Simulation summary

Crystal, Symmetry, Theory, Enthalpy of formation [eV/atom]
BaYAlSe4, P21, r2SCAN+rVV10, -1.87